DFT results

| formula | system | theory | remark | result |
|---|---|---|---|---|
| second TS of hydrolytic Ga–P bond scission by H2O in aqueous GaCl2(H2O)-PH2 (a molecular model of GaP) | 3 further explicit waters, in pure water, hydrolysis; at this point: Ga-P breaks | ωB97M-V/SMD//B3LYP-D4 | - | Ga-P Wiberg bond order (bond to the leaving group) 0.27; intrinsic atomic orbital charge on the central Ga 0.96 e; intrinsic atomic orbital charge on the leaving P 0.14 e |
| intermediate in the aqueous cleavage of the Ga-P bond of Ga(OH)2(H2O)-PH2 (a cluster model of GaP) by acid hydrolysis with H3O⁺ | 4 further explicit waters, etchant at 1 mol/L, hydrolysis; at this point: with the bond whole and no new group other than water on the metal | ωB97M-V/SMD//B3LYP-D4 | - | Ga-P Wiberg bond order (bond to the leaving group) 0.71; intrinsic atomic orbital charge on the central Ga 1.24 e; intrinsic atomic orbital charge on the leaving P 0.33 e |
| intermediate IM2 in the attack of HF on Ga(OH)2(H2O)-PH2 (a molecular model of GaP) leading to Ga–P cleavage in water | 3 further explicit waters, etchant at 1 mol/L, a path on which the metal first binds the new group; at this point: with the bond whole and a new group other than water on the metal | ωB97M-V/SMD//B3LYP-D4 | - | Ga-P Wiberg bond order (bond to the leaving group) 0.44; intrinsic atomic orbital charge on the central Ga 1.26 e; intrinsic atomic orbital charge on the leaving P 0.22 e; Ga-F Wiberg bond order (new bond) 0.49 |
| second transition state in the aqueous cleavage of the Ga-P bond of Ga(OH)2(H2O)-PH2 (a cluster model of GaP) by acid hydrolysis with H3O⁺ | 2 further explicit waters, etchant at 1 mol/L, hydrolysis; at this point: Ga-P breaks | ωB97M-V/SMD//B3LYP-D4 | the vibrations don't confirm a saddle | Ga-P Wiberg bond order (bond to the leaving group) 0.17; intrinsic atomic orbital charge on the central Ga 1.36 e; intrinsic atomic orbital charge on the leaving P 0.10 e |
| first intermediate in HF-induced Ga–P bond rupture in water for a Ga(OH)2(H2O)–PH2 cluster representing GaP | no further explicit waters, etchant at 1 mol/L, a path on which the metal first binds the new group; at this point: with the bond whole and a new group other than water on the metal | ωB97M-V/SMD//B3LYP-D4 | - | Ga-P Wiberg bond order (bond to the leaving group) 0.96; intrinsic atomic orbital charge on the central Ga 1.16 e; intrinsic atomic orbital charge on the leaving P -0.21 e; Ga-F Wiberg bond order (new bond) 0.56 |
| first transition state for Ga–P bond cleavage in GaCl2(H2O)-PH2 (GaP cluster model) by HBr in water | 3 further explicit waters, etchant at 1 mol/L, its parts already together, a path on which the metal first binds the new group; at this point: H transfer | ωB97M-V/SMD//B3LYP-D4 | - | Ga-P Wiberg bond order (bond to the leaving group) 0.81; intrinsic atomic orbital charge on the central Ga 0.85 e; intrinsic atomic orbital charge on the leaving P 0.03 e |
| first intermediate in HBr-induced Ga–P bond rupture in water for a Ga(OH)2(H2O)–PH2 cluster representing GaP | 3 further explicit waters, etchant at 1 mol/L, its parts already together, a path on which the metal first binds the new group; at this point: with the bond whole and a new group other than water on the metal | ωB97M-V/SMD//B3LYP-D4 | - | Ga-P Wiberg bond order (bond to the leaving group) 0.95; intrinsic atomic orbital charge on the central Ga 0.89 e; intrinsic atomic orbital charge on the leaving P -0.20 e; Ga-Br Wiberg bond order (new bond) 0.85 |